Simulation summary

Task: estimate the HSE06 on r2SCAN geometries result for a Zn atom (bonded to 4 O; 3.54 Å from the defect) at an O vacancy holding two H (charge 0; as two H on metals; the missing O was bonded to 2 In, 1 Ga and 1 Zn; nearest metals Ga at 1.7 Å, Zn at 2.1 Å, In at 2.5 Å, In at 2.8 Å and Ga at 2.9 Å) in low-density amorphous InGaZnO4 (5.53 g/cm³) (remark: such values missed their lab check; a learned potential made the glass).
Answer: quadrupole coupling C_Q of ⁶⁷Zn 32.5 MHz

Task: estimate the HSE06 on r2SCAN geometries result for a Zn atom (bonded to 4 O; 3.64 Å from the defect) at interstitial H (charge -1; as a hydroxyl; nearest metals Ga at 2.5 Å, Zn at 2.7 Å, In at 2.8 Å, Ga at 3.4 Å and Zn at 3.6 Å) in amorphous phase of In-Ga-Zn-O with 1:1:4 cation stoichiometry (remark: such values missed their lab check; a learned potential made the glass; metals trap two of the electrons, and in HSE06 such forms are almost never as stable as charge +1; includes a lasting rearrangement of the glass).
Answer: quadrupole coupling C_Q of ⁶⁷Zn -18.7 MHz